[r2SCAN] monoclinic HfO2 in P21/c, Y on Hf's site next to interstitial H, net spin 0 μB at charge 0 and 1 μB at charge -1 (remark: one charge is never the lowest (negative U); one charge would lose its carrier to a band; this method missed its lab check): (0/1−) charge transition level above the VBM = 4.73 eV, (0/1−) charge transition level below the CBM = -0.14 eV